Calculated properties

B in Si(001) at +4% strain under As at Δμ = 0 eV / r²SCAN / surface energy per unit area 0.573 J m-2 / surface-clearing potential -0.871 eV / average of the surface stress 2.01 N/m / chemical-potential margin to the nearest phase boundary 0.75 eV / segregation energy E_seg 0.0559 eV
Si in Ge(001) at +0.5% strain under I at Δμ = −0.4 eV / r²SCAN / surface energy per unit area 0.705 J m-2 / chemical-potential margin to the nearest phase boundary 0.29 eV / segregation energy E_seg -0.0917 eV
Si in Ge(001) under +1% strain exposed to Bi at Δμ_Bi = −0.05 eV / VASP (PBE) / surface energy per unit area 0.317 J m-2 / surface-clearing potential -0.582 eV / average of the surface stress -0.00032 N/m / chemical-potential margin to the nearest phase boundary 0.53 eV / segregation energy E_seg 0.0871 eV